Crystal; Symmetry; Method; Lowest optical phonon at the zone centre (negative if imaginary) [cm⁻¹]
CoPd4Ni2Fe; P4mm; MACE-MPA-0 (machine-learned potential); 67.19